Simulation summary

* rhombohedral GeSe in R-3m, applied [1-100]–[11-20] shear of +2.4%: r2SCAN calculated band gap 0.00 eV [measured: unstrained GeSe (orthorhombic, Pnma): band gap = 1.1 eV (indirect)]
* CuTl3P2Te2 in P-4m2: PBEsol+D3(BJ) calculated band gap 0.00 eV